{"compound": "oxygen vacancy with 2 incorporated fluorine atoms near the interface of amorphous Al2O3 on amorphous In3GaZn2O8", "system": "5.2 Å into the amorphous Al2O3 from interface 1", "method": "r2SCAN meta-GGA", "remark": "one site in one model; shallow levels aren't counted", "stable defect charge from VBM to CBM of amorphous In3GaZn2O8 [e]": 0.00}